Calculated properties

r2SCAN+rVV10 predicts that the band of the rock of CH3 bonded to Si (mixed with the antisymmetric Si-C stretch of CH3 bonded to Si; the 2nd highest in wavenumber of 3 such; 2 modes per cell) at the reacting site before the step O-SiMe3* + BCl3 → O-BCl2* + SiMe3Cl (earlier: SiMe3(NMe2) binds at O-H and loses NMe2 as HNMe2) on α-cristobalite SiO₂(101) surface with 4.9 single silanol groups per nm² (1.6 nm² supercell) has a relative weight of the specified vibration in the band of 58 %.

r2SCAN+rVV10 predicts that the ligand transfer F* + HI → I* + HF, which hands I to the added Zr atom (originally bonded to 6 F) on β-ZrF₄(100) with one extra ZrF₄ unit (surface unit cell of 1.54 nm²) (remark: this method missed its lab check on barriers) has an intrinsic barrier from the adsorbed state of 0.35 eV, a transition-state energy relative to the separated reactants of 0.00 eV, a reverse activation barrier relative to the adsorbed products of 0.19 eV and an effective barrier including desorption, defined as the largest rise from any state to a later state of 0.75 eV.

r²SCAN predicts that (O₂)_i in amorphous In–Ga–Zn–O (In:Ga:Zn = 2:1:2) (adjacent to a void, where the charge 0 state is a triplet O₂ molecule with no metal bound to either O) (remark: a learned potential made the glass; not checked against measurements, and a related check on crystals missed; one site in one model) has a (2-/-) double acceptor level below the conduction band of 0.76 eV.

G0W0@ωB97X-D3(BJ)//ωB97X-D3(BJ) predicts that gaseous RhCp(CO)(N2) (name: carbonyl(cyclopentadienyl)(dinitrogen)rhodium) (remark: not checked against measurements) has a binding energy of occupied level 19, counted from the highest, with levels of like energy grouped of 34.1 eV and a binding energy of occupied level 20, counted from the highest, with levels of like energy grouped of 34.5 eV.

PBEsol on r2SCAN geometries predicts that indium diffusing by the vacancy mechanism in vanadium aluminum carbide (V₂AlC) [#194] (on the Al sublattice, in a pair with one Al vacancy) (remark: the same calculation in r2SCAN missed its lab check; diffusion in real samples may be far faster) has an activation energy of diffusion with equilibrium vacancies, referenced to bulk Al of 3.56 eV.

r²SCAN gives an O atom (of a hydroxyl; neighbours Ga at 1.89 Å (which has 5 O), Ga at 1.94 Å (4 O); H at 0.984 Å; 0.98 Å from the defect) at an O vacancy holding two H (charge +2; as one H on metal and a hydroxyl; the missing O was bonded to 3 Ga; nearest metals Ga at 2.0 Å, Ga at 2.1 Å, Ga at 2.3 Å, Ga at 2.8 Å and Ga at 3.1 Å) in a-In-Ga-O (cation ratio In:Ga = 1:2) (remark: not checked against measurements; a learned potential made the glass; without the cell's charged background, about 0.2 eV higher per unit of positive charge; with the core hole its sign may differ) an initial-state ΔBE(O 1s) vs. the O mean in the defect-free film of 0.71 eV and an initial-state contribution to the O 1s binding energy shift, referenced to the same atom with no defect present of 0.67 eV.

PBE0-D3(BJ)//ωB97X-D3(BJ) gives the gas-phase dissociative electron attachment e⁻ + W(CO)5(NMe3) → W(CO)5⁻ + NMe3 (remark: not checked against measurements) a thermochemical onset at 0 K of -0.73 eV.

r²SCAN predicts that an added Ge atom in a-TiO₂ (in charge state +4, mean value across supercells) (remark: a learned potential made the glass) has a Bader charge of Ge at the start of migration of 2.56 e, an initial-state total magnetic moment for migration of 0.0 μB, a NN distance of Ge (initial state, IS, of the migration path) of 1.78 Å and an E_strain of the glass (initial state of migration) of 6.32 eV.

one-shot HSE06 on r2SCAN+rVV10 orbitals and geometries gives a free-standing (111) film of 5 cation layers cut from monoclinic (P21/c) Hf0.5Zr0.5O2 (Hf and Zr in alternate planes, with 3 HCl taken up on each face per 49 Å² cell) (remark: not checked against measurements) an E_surf (mean of both faces, relative to the crystal and free HCl at 0 K) of 0.0 J m⁻² and a ΔE vs. bulk m-phase (P21/c) and free HCl at 0 K of 14.0 meV per cation.

HSE06 on r2SCAN+rVV10 geometries predicts that wurtzite-type AlN with boron substituted on 8.33% and gadolinium on 8.33% of the cation sites (cell and ions relaxed to zero stress, single Al₄₀B₄Gd₄N₄₈ SQS cell) (remark: this method missed its lab check; 4f levels left out) has a calculated band-gap energy (counting any defect levels) of 4.6 eV.

TASK on r2SCAN+rVV10 geometries gives (111)-oriented polar orthorhombic Hf₀.₅Zr₀.₅O₂ (space group Pca2_1) between short-circuited (0001)-oriented ruthenium electrodes (6 cation planes thick, ordered alloy, hcp Ru strained to fit the film, abrupt single-domain model, polarization counted from cubic fluorite, with Mo in place of the metal of the electrode's first plane at its top interface, at the top electrode) (remark: the same calculation in r2SCAN+rVV10 missed its lab check; includes any change in the interface's bonding) a Φn(P away from electrode) − Φn(P toward electrode) of -0.13 eV.

LAK with a full core hole on r2SCAN geometries predicts that a hydroxyl's O at interstitial H (charge +1) in amorphous InGaZnO4 (cooled at 3 K/ps) (remark: such values missed their lab check; a learned potential made the glass; some sites include a lasting rearrangement of the glass) has an O K-edge XAS onset shift versus the same atom in the defect-free cell, averaged over 3 sites with 2 In neighbours of 1.98 eV, an O K-edge XANES onset energy shift with respect to the same atom in the defect-free host, averaged over the 5 sites where the absorber is bonded to 2 In and 1 Zn of 2.01 eV, an O K-edge XANES onset energy shift with respect to the same atom in the defect-free host, averaged over the 4 sites where the absorber is bonded to 1 In and 1 Ga of 2.09 eV, an average defect-induced shift in the absorption onset of the O K edge, same atom with and without the defect, for the 3 absorbing sites bonded to 1 In, 1 Ga and 1 Zn of 1.48 eV, an O K-edge XANES onset energy shift with respect to the same atom in the defect-free host, averaged over the 3 sites where the absorber is bonded to 1 In and 1 Zn of 1.60 eV and an O K-edge XANES onset energy shift with respect to the same atom in the defect-free host, averaged over the 4 sites where the absorber is bonded to 1 In and 2 Zn of 1.87 eV.